At the r²SCAN level, the Mn7Ni4Al5(100) surface (P4mm) shows a specific surface energy of 2.13 J m-2.

According to r2SCAN+U, MgVO2 (R-3m) has a max. atomic moment of 2.18 μ_B, a saturation magnetization of 0.00 T and an E(lowest non-FM order) − E(FM) of -257.1 meV per magnetic atom.

According to r2SCAN+rVV10, NF3 (P63mc) has a theoretical band gap Eg of 7.36 eV.

According to r2SCAN+rVV10, ordered GeSe0.5S0.5 (P2_1/m) has a volume of 25.2 A^3/atom.

At the r²SCAN level, CuInSiTe4 (I-4) shows a theoretical band gap Eg of 1.12 eV.

At the HSE level, Ba6Gd2Te3O18 (I4/mmm) shows a theoretical min. direct gap of 4.82 eV.

According to HSE, GaAlSiO4 (Pna2_1) has a theoretical band gap Eg of 3.80 eV.

According to r²SCAN, ordered CuIn1.5Al0.5 (P-4m2) has a √⟨v_F²⟩ of 12.34 10⁵ m/s, an unscreened plasma frequency along a of 7.99 eV, a b-axis plasma frequency of 7.99 eV and a c-axis plasma energy ħω_p of 7.63 eV.

At the Slack's formula on r2SCAN's elastic constants level, CsScBr4 (P21/c) shows a κL (Slack, 300 K) of 0.3 W/m-K.

At the DD-r2SCANH with spin-orbit coupling level, GaAlSe3 (Cc) shows a DD-r2SCANH minimum direct gap minus fundamental gap of 0.03 eV.

At the r²SCAN level, the Cs2MgTiMo4O16(10-1) surface (P-1) (remark: may be polar) shows a specific surface energy of 0.34 J m-2.

Experiment gives AgInTe2 (I-42d) a band gap of 0.95 eV (300 K, thermal gap). According to HSE, AgInTe2 (I-42d) has a theoretical band gap Eg of 0.95 eV.

At the HSE level, ZnThN2 (R-3m) (temperature: 300) shows a maximum directional lattice thermal conductivity κ_lat at T = 300 K (BTE with HSE06 force constants) of 23.00 W/m-K, a HSE06-BTE average κ_lat at 300 K with no isotope scattering of 22.07 W/m-K, a 4ph share of the total scattering rate of heat-carrying phonons at 300 K (HSE06 phonon BTE) of 7.2 %, a HSE06 BTE mean free path Λ50 at 50% thermal conductivity accumulation at 300 K of 145.5 nm, a lattice thermal conductivity along the a axis at 300 K from the Boltzmann transport equation with HSE06 of 20.95 W/m-K and a κph,b (300 K, HSE06 BTE) of 20.95 W/m-K.

At the r²SCAN level, Ca3BC17 (Amm2) (spin-orbit: if heavy) shows an ω_log (r2SCAN, with any SOC correction) of 24.7 meV, a clean-limit λL (r2SCAN, SOC-corrected where applicable) of 69 nm, a clean-limit coherence length (r2SCAN, with any SOC correction) of 28 nm, a relative spread of the superconducting gap over the Fermi surface (r2SCAN, with any SOC correction) of 46 % and a λ × mean-squared phonon energy from r2SCAN (SOC correction included, if any) of 3962 meV².

At the HSE level, copper(II) chloride (CuCl2) (Pbam) shows a theoretical band gap Eg of 2.10 eV.

According to HSE, CaSnTe2 (C2/c) has a theoretical band gap Eg of 1.73 eV.